DFT results

monoclinic AgF5Se (No. 9), Cl_F (site 5 of 5), 1 in 20 | hybrid DFT (HSE06) | calculated largest eigenvalue gap in the neighborhood of the Fermi level 4.389 eV | calculated ε(lowest unoccupied) − ε(highest occupied) 4.389 eV
Th2S2SeH2, Ce substituting for Th in a sheet, 12.5% Ce | rev-vdW-DF2+U | calculated largest eigenvalue gap in the neighborhood of the Fermi level 1.464 eV | calculated ε(lowest unoccupied) − ε(highest occupied) 1.464 eV